DFT results

HSE12s+SOC gives a 2D form of Sn₃S₃Se₂Te [Cm] (2 layers thick) (remark: doubtful) a CBM depth below vacuum of 5.79 eV. HSE06 gives a (1 0 0)-oriented YAuO surface [P4/nmm] (5.7 Å thick layer) a CBM depth below vacuum of 2.82 eV. HSE06 gives the (0001) surface of Mg3V2O8 [R-3m] (9.1 Å film) a CBM depth below vacuum of 4.97 eV. vdW-DF-cx predicts that a (11-20)-oriented Rb₂KRhCl₆ surface [P-3m1] (10.5 Å thick layer) has a CBM depth below vacuum of 4.09 eV.